DFT results

Q: What does HSE06 give for the $\mathrm{Zr_{Hf}}^{×}$ defect (5-fold site) in a sheet of Hf$_4$ZrS$_8$Te$_2$ (30-atom cell)?
A: The height between the outermost atoms is 4.032 Å, the mean outward shift of the defect site's first shell of neighbours is 0.015 Å and the largest shift of a host atom is 0.020 Å.

Q: What does HSE06 give for intermetallic Pt$_6$Ag$_5$(100) surface [C2/m] (14.7 Å film)?
A: The density of states within about 0.2 eV of the Fermi level is 0.489 states/eV per atom.

Task: estimate the SCAN result for the $\mathrm{Cd_{Pb}}^{×}$ defect in lead cadmium tin sulfide PbCdSnS$_3$ [P3m1] (24-atom cell, from the pure elements) (remark: doubtful: it includes the strain energy of another functional's geometry).
Answer: defect formation energy 0.0 eV

As measured, bulk Bi2Pd (α, C2/m) has a band gap of 0 eV (a metal, no gap).
Task: estimate the HSE06 result for intermetallic Bi$_2$Pd(110) surface [Fm-3m] (14.3 Å film).
Answer: calculated band gap 0.0 eV

Task: estimate the HSE12s result for a (010)-oriented surface of magnesium silver indium selenide MgAgInSe$_3$ [Cm] (8.5 Å film).
Answer: electron affinity 4.0 eV

Q: What does r²SCAN give for Y$_6$C$_2$NTe$_3$(010) surface [C2/m] (11.3 Å film)?
A: The mean distance to the nearest neighbour is 2.539 Å, the distance between the film's outermost nuclei is 10.54 Å and the shortest distance between two atoms is 2.281 Å.

Q: What does PET-MAD-S 1.6 (machine-learned potential) give for the $\mathrm{Ta_{Nb}}$ defect (4-fold site) in niobium sulfide Nb$_3$S [C2] (1 in 24)?
A: The substitution energy is 0.4 eV.

Q: What does PBEsol give for the $\mathrm{Ga_{Cu}}$ defect in delafossite YCuO$_2$ [R-3m] (1 in 13)?
A: The substitution energy is -0.1 eV.